Compound	Symmetry	Case	Method	Result
BaPdTe(110) slab	I41md, #109	11.4-Å-thick slab	BEEF-vdW	ionization potential 3.65 eV
Y6PtZn5	Cmmm	(010) surface, 7.4 Å film	DFT-r2SCAN	electron work function 3.64 eV
Bi3Cu4SbSr4	Imm2, #44	-	DFT-PBEsol	mean density of states in a window of roughly ±0.4 eV centred on E_F 0.252 states/eV per atom; G_VRH 31.80 GPa; aggregate Young's modulus Y (VRH) 78.31 GPa; max. Γ phonon freq. (computed cell) 183.0 cm⁻¹; enthalpy of mixing ΔH_mix from the P63/mmc end members SrCuBi and SrCuSb 1.748 meV/atom; ν_VRH 0.231
Cd2Sr	-	slab cut parallel to the (110) plane, film thickness ~11 Å	DFT-PBEsol	electron work function 3.13 eV